r²SCAN+rVV10 gives the reaction hexyne → C6H10(CH3)* (in which the surface's Si-C bond parts, with what it took from the surface in brackets; hexyne = 3-hexyne) on SiOCH, modeled as methylated amorphous SiO₂ with 2.8 Si-CH₃ and 1.4 OH per nm² (slab cell with a surface area of 1.45 nm²) (remark: one patch of a glass that a learned potential made; the slab may have a lower form) a length of the new C-Si bond in the product of 1.87 Å and a length of the new C-C bond in the product of 1.48 Å.